DFT results

the second transition state in the aqueous cleavage of the Si-O bond of Si(OSiH3)(OH)2-OSiH3 (a cluster model of SiO2) by two HF (3 further explicit waters, etchant at 1 mol/L, its parts already together, associative path; at this point: H transfer) was studied in ωB97M-V/SMD//B3LYP-D4, where its Si-O Wiberg bond order (bond to the leaving group) equals 0.44, its intrinsic atomic orbital charge on the central Si equals 1.92 e and its intrinsic atomic orbital charge on the leaving O equals -0.89 e. Within ωB97M-V/SMD//B3LYP-D4, the third transition state in the aqueous cleavage of the Si-O bond of Si(OH)3-OH by H3PO4 (3 further explicit waters, etchant at 1 mol/L, associative path; at this point: Si-O breaks) is found to have a Si-O Wiberg bond order (bond to the leaving group) of 0.20, an intrinsic atomic orbital charge on the central Si of 1.91 e and an intrinsic atomic orbital charge on the leaving O of -0.74 e. Within ωB97M-V/SMD//B3LYP-D4, the second intermediate in the aqueous cleavage of the Si-O bond of SiF3-OB(OH)2 (a cluster model of borosilicate glass) by F⁻ (3 further explicit waters, etchant at 1 mol/L, associative path; at this point: adduct) is found to have a Si-O Wiberg bond order (bond to the leaving group) of 0.55, an intrinsic atomic orbital charge on the central Si of 1.99 e and an intrinsic atomic orbital charge on the leaving O of -0.89 e. the second transition state in the aqueous cleavage of the Si-O bond of Si(CH3)(OH)2-OSiH3 (a cluster model of a low-k organosilicate) by OH⁻ with N(CH3)4⁺ (3 further explicit waters, etchant at 1 mol/L, its parts already together, associative path; at this point: Si-O breaks) was studied in ωB97M-V/SMD//B3LYP-D4, where its Si-O Wiberg bond order (bond to the leaving group) equals 0.22, its intrinsic atomic orbital charge on the central Si equals 1.79 e and its intrinsic atomic orbital charge on the leaving O equals -1.05 e.